{"formula": "(100) HfF₄", "case": "ligand transfer F* + SnCl4 → Cl* + SnFCl3, which hands Cl to a top Hf atom (originally bonded to 6 F), 1.52 nm² surface cell", "xc": "ωB97M-V//r2SCAN+rVV10", "remark": "r2SCAN+rVV10 missed its lab check on barriers; a higher saddle may lie on the way", "activation energy E_a, referenced to the adsorbed state [eV]": 0.45, "ΔE_TS (relative to the separated reactants) [eV]": -0.35, "reverse barrier height referenced to the adsorbed products [eV]": 0.09, "largest cumulative energy rise from any state to a later one on the reaction and desorption pathway [eV]": 1.37}
{"formula": "amorphous indium zinc oxide with an atomic In:Zn ratio of 2:1", "case": "In atom (bonded to 6 O; 3.85 Å from the defect) at interstitial H (charge -1; as a hydroxyl; nearest metals In at 2.2 Å, In at 2.5 Å, Zn at 2.5 Å, In at 2.9 Å and Zn at 3.2 Å)", "xc": "r²SCAN", "remark": "not checked against measurements; a learned potential made the glass; it may ionize in a larger cell; metals trap two of the electrons, and in HSE06 such forms are almost never as stable as charge +1; without the cell's charged background, about 0.2 eV higher per unit of positive charge; with the core hole its sign may differ", "initial-state In 1s core-level binding energy shift relative to the In average in the defect-free film [eV]": -0.34, "initial-state In 1s core-level binding energy shift relative to the same atom in the defect-free structure [eV]": 0.04}
{"formula": "4H-silicon carbide", "case": "vanadium substituting for Si adjacent to Mg substituting for Si, 4H polytype, charge -1, Cs symmetry, local vibrational mode: the 5th highest of 5, mostly of atoms other than the defect's Mg, in a phonon gap", "xc": "r²SCAN", "remark": "its lab check passed, but had no case like this; the structure may be metastable in r2SCAN", "vibrational frequency in the harmonic approximation [cm^-1]": 647, "harmonic vibrational wavenumber after ²⁴Mg → ²⁶Mg substitution of the defect Mg atom [cm^-1]": 646}
{"formula": "isolated W atom on substrate-free 1H-MoS₂ single layer with two side-by-side through-thickness S divacancies", "xc": "rev-vdW-DF2 on r2SCAN+rVV10 geometries", "remark": "not checked against measurements; leaving the opening costs more; at its deepest site the atom has taken the place of one Mo, which it pushed off", "barrier to cross the sheet from its most stable binding site [eV]": 1.95}
{"formula": "atomic Si on Si-precovered Mo(110) (11.4 Si/nm²)", "case": "surface cell area 1.75 nm²", "xc": "rev-vdW-DF2", "remark": "this method missed its lab check on clean surfaces; the clean surface's cell may differ in width", "ΔE_ads relative to the clean surface (positive = weaker adsorption) [eV]": 0.34}
{"formula": "monoclinic hafnium oxide", "case": "Nb substituting for Hf adjacent to F substituting for O, charge -1, spin 1/2, on the O site with 3 Hf at a mean 2.08 Å, about C1 symmetry, nucleus: Nb with 6 O at 2.10 to 2.28 Å and 1 F at 2.24 Å, part of the defect and with the most spin", "xc": "DD-PBE0 on HSE06 geometries", "remark": "transition-metal guests' couplings missed their lab check; this charge is never the stable one; the orbital term is left out, and may be large", "axial part (A∥ − A_iso)/2 of the niobium-93 hyperfine tensor [MHz]": -73.3}
{"formula": "amorphous In-Ga-Zn oxide (In:Ga:Zn = 2:3:1)", "case": "O atom (bonded to 2 In and 1 Ga; 3.11 Å from the defect) at interstitial H (charge -1; as H on metal; nearest metals In at 1.9 Å, In at 1.9 Å, In at 2.8 Å, Ga at 3.0 Å and Ga at 3.1 Å)", "xc": "HSE06 on r2SCAN geometries", "remark": "such values missed their lab check; a learned potential made the glass; usually not the lowest form at this charge; includes a lasting rearrangement of the glass", "¹⁷O NMR quadrupolar coupling parameter C_Q [MHz]": 5.33}
{"formula": "CuAu-ordered GaAlAs2", "sg": "P-4m2", "case": "Br on As's site, an ordered alloy", "xc": "r2SCAN with HSE06 band edges", "remark": "a charge may not be stable; such peaks were too low in GaN", "emission peak energy for radiative hole capture in charge state +1 [eV]": 0.89}
{"formula": "bare W(110)", "case": "surface W atom (bonded to 10 W, and to Cl of the adsorbate; level with the adsorbate-free surface's top heavy atom; one of 2 alike) beside reacted SiCl2 (split into ClSi (on W) and Cl (on W)), coverage 0.88 per nm²", "xc": "r2SCAN on r2SCAN+rVV10 geometries", "remark": "other products may be lower", "net Bader charge of the tungsten atom in the ground state [e]": 0.14, "W Bader charge (core-hole state, incl. hole charge) [e]": -0.43, "peak-to-peak variation of the initial-state tungsten 4f7/2 shift among like atoms [eV]": 0.07}
{"formula": "amorphous Al2O3 with 7.2 OH per nm²", "case": "band of the O-H stretch of weakly hydrogen-bonded OH bonded to Al (one mode per cell) at the reacting site after the step O-H* + HfCl4 → O-HfCl3* + HCl, 1.1 nm² cell", "xc": "r2SCAN+rVV10", "remark": "such values missed their lab check in r2SCAN+rVV10; one small patch, and a learned potential made the glass; other bonds also changed, which the equation doesn't show; the product may have lower forms", "vibrational frequency in the harmonic approximation [cm^-1]": 3833, "harmonic frequency of the deuterated isotopologue (D replacing H) [cm^-1]": 2793}
{"formula": "polar orthorhombic (Pca21) Hf₀.₂₅Zr₀.₇₅O₂ with Si on 3.12% of the cation sites", "case": "stress-free, Zr₂₄Hf₇SiO₆₄ SQS supercell, one configuration", "xc": "r²SCAN", "average clamped static dielectric constant": 25.8, "ε_11^S (static, a = long axis)": 21.1, "ε_b at fixed strain (static)": 28.5, "polar-axis (c) static dielectric constant, strain-clamped": 27.9}
{"formula": "MgO(100) surface without adsorbates", "case": "one impact of a neutral 35 eV Ar atom, at normal incidence, aiming point 0.1 Å from the highest-lying atom (O), impact line 0.09 Å from top O and 0.10 Å from Mg 2.1 Å deeper than the top, slab temperature 0 K", "xc": "r2SCAN molecular dynamics", "remark": "not checked against measurements; one trajectory, not a mean", "exit angle of the scattered Ar from the surface normal [°]": 12, "scattering angle of reflected Ar relative to the incident direction [°]": 168}
{"formula": "gas-phase loss of neutral oxolane from WOCl₄(thf) on electron-impact ionization, giving WOCl₄⁺ and 2 outgoing electrons", "case": "thf: tetrahydrofuran", "xc": "ωB97M-V//ωB97X-D3(BJ)", "remark": "not checked against measurements", "E_th (thermochemical, 0 K) [eV]": 11.32}
{"formula": "cluster of 3 Sb atoms on Ag(111)", "case": "most favorable adsorption geometry found, cluster unreacted with the surface", "xc": "r2SCAN+rVV10", "remark": "this method missed its lab check", "average adatom–adatom binding energy per atom of the cluster, isolated-adatom reference (positive = attractive) [eV]": 0.42, "detachment energy of one atom to an isolated adatom [eV]": 0.79, "average energy per atom needed to remove all atoms of the cluster from the surface to vacuum as free atoms [eV]": 3.11}
{"formula": "dehydrated amorphous SiO₂ surface exposing strained silicon atoms and bearing 1.4 free OH groups per square nanometer", "case": "C atom (bonded to H, 2 C and Hf; one of 10 alike) of intact adsorbed HfCp2Cl2, surface coverage 0.69 nm⁻²", "xc": "HSE06 ΔSCF on r2SCAN+rVV10 geometries", "remark": "its lab check passed, but had no case like this; one small patch, and a learned potential made the glass; the surface is metastable, as it has a lower form", "E_B(C 1s) (adsorbate-free surface E_vac = 0, calibrated to one experimental line) [eV]": 291.21}
{"formula": "chd(ads) → cyclo[CH₂CHCHCHCHCH](ads) + H(ads) on CH₂CHCH₂-precovered Ir(111) (2.9 CH₂CHCH₂ per nm²)", "case": "1.03 nm² cell, chd: 1,3-cyclohexadiene", "xc": "harmonic transition-state theory on RPBE//rev-vdW-DF2", "remark": "the layer rearranges into a higher form than its reference, and a lower one may exist; may be too fast, as any rise to the separated fragments isn't counted; the reactant is unbound in this method, so this means little", "log₁₀ of the forward rate constant k_f (s⁻¹) at 200 °C": 5.7, "log₁₀ of the forward rate constant k_f (s⁻¹) at 300 °C": 7.0, "log₁₀ of the forward rate constant k_f (s⁻¹) at 400 °C": 7.9}